RuWCN [P63mc] / DFT (PBEsol) / density of states within about 0.2 eV of the Fermi level 0.643 states/eV per atom
Li2AgBi [#216], +1% [001] uniaxial strain / DFT-LDA / density of states within about 0.2 eV of the Fermi level 0.075 states/eV per atom
SrCdF4 [#166], P = 8 GPa / DFT (PBEsol) / lattice constant a 3.856 Å / lattice constant c 18.81 Å / density 5.678 g/cm³ / mean distance to the nearest neighbour 2.309 Å / shortest distance from Sr to its first shell of neighbours 2.390 Å / longest distance from Sr to its first shell of neighbours 2.437 Å
Se [#55] / DFT (PBEsol) (remark: doubtful) / mean Fermi velocity 11.33 10⁵ m/s
Sr3HfTi2O9 [P-3m1] / WC / computed band gap 2.23 eV
MgCdSSe [#156], +3.6% [11-20] uniaxial strain / PBE0@PBE / computed band gap 3.24 eV
PbSi3Ge4 [#156] / DFT (PBEsol) / volume 23.4 Å³ per atom
Ti3Fe5 [#229], -1% (001) biaxial strain / DFT (PBEsol) (remark: doubtful) / energy relative to the unstrained cell 3.345 meV/atom
Ge2SSe [R-3m] / DFT (PBE) / formation energy -0.22 eV per atom
PbO, free-standing 2D crystal, +3% in-plane uniaxial strain perpendicular to the shortest lattice vector / DFT (PBEsol) / electron affinity 2.03 eV
Hg2TeS [#166] / PET-OMAD-S (machine-learned potential) / formation energy -0.05 eV per atom
BiTeCl, free-standing 2D crystal, uniaxially strained by -1.6% along a shortest lattice vector / SevenNet-0 (machine-learned potential) / energy relative to the unstrained cell 0.776 meV/atom / uniaxial stress, positive in tension -0.285 N/m